DFT results

- sapphire (aluminium oxide), defect pair of an Y-for-Al substitution and interstitial O (Y<sub>Al</sub>–O<sub>i</sub>), C1 geometry, q = 0: HSE06 at r2SCAN's lattice O–O bond length at the defect 1.393 Å
- cubic Y2O3 (space group Ia-3), interstitial O next to interstitial O, charge -2, C1 symmetry: HSE06 at r2SCAN's lattice minimum O-O bond distance at the defect site 1.452 Å, d<sub>avg</sub>(O–Y) for the defect O nearest to Y (4 Y neighbors) 2.197 Å
- c-indium sesquioxide, defect pair of a Sn-for-In substitution and interstitial O (Sn<sub>In</sub>–O<sub>i</sub>), C1 geometry, q = +1: r2SCAN O–O bond length at the defect 1.482 Å, net integrated spin magnetization 0 μB
- monoclinic gallia, defect pair of an Al-for-Ga substitution and interstitial O (Al<sub>Ga</sub>–O<sub>i</sub>), defect charge 0, Ga site with CN = 6 and O site with CN = 3, C1 point symmetry: HSE06 at r2SCAN's lattice d(O–O) at the defect (80-site cell, 1 k-point) 1.424 Å, ⟨d(Al–O)⟩ (defect Al, 4 neighbors, 80-site cell, 1 k-point) 1.882 Å
- m-zirconium oxide, defect pair of a Cl-for-O substitution and interstitial O (Cl<sub>O</sub>–O<sub>i</sub>), C1-symmetric defect at the 3-fold O site, q = +1: RPBE at r2SCAN's lattice O–O bond length at the defect 1.498 Å